Simulation summary

r2SCAN+rVV10 predicts that 1,3-diisopropylimidazol-2-ylidene adsorbed on amorphous Al2O3 with 7.2 OH/nm² (surface cell area 2.22 nm²) (remark: one patch of a glass that a learned potential made; the slab has a lower form) has a shortest distance from the molecule's C to the surface's Al of 2.11 angstrom and a q_Bader of the adsorbed molecule of 0.05 e.